compound; functional; result
Fm-3m CaF2(110) with a Pm-3m LaZn(110) overlayer; r²SCAN+rVV10; "shortest distance across 2.60 Å; interface dipole 2.45 eV"
F-43m ZnSe(110) with a P6422 TaSi2(10-10) overlayer; r²SCAN+rVV10; "shortest distance across 2.39 Å; interface dipole -0.933 eV"
Cmc21 Zn2PN3(100) with a Fm-3m Al(111) overlayer; r²SCAN+rVV10; "shortest distance across 1.97 Å; interface dipole 0.776 eV"
Pnnm CaCl2(100) with a Fm-3m Au(111) overlayer; r²SCAN+rVV10; "shortest distance across 2.62 Å; interface dipole -0.780 eV"
Fm-3m Co(100) on Pnma BaCO3(101); r²SCAN+rVV10; "shortest distance across 2.12 Å; interface dipole 1.71 eV"
Cmcm ZrSi2(010) on R-3c LaAlO3(01-12), fit 3; r²SCAN+rVV10; shortest distance across 1.99 Å
Pm-3m Sr3SnO(100) on Pnma Cd2GeAs4(001); r²SCAN+rVV10; "shortest distance across 3.13 Å; interface dipole -1.44 eV"
I-42m Cu2ZnSiTe4(001) with a P6222 NbGe2(0001) overlayer; r²SCAN+rVV10; "shortest distance across 2.30 Å; interface dipole -0.127 eV"